- [ZrF₃(OH)(H₂O)₄] dissolved in water, CN 8 dodecahedron, mult. = 1: B3LYP-D4/C-PCM with no outer waters min. bond length (Zr-F) 2.017 angstrom, longest Zr–F bond length 2.022 angstrom, bond length R(Zr–OH) 2.048 angstrom, shortest Zr–O(aqua) bond length 2.422 angstrom, Zr–H2O bond length (max) 2.435 angstrom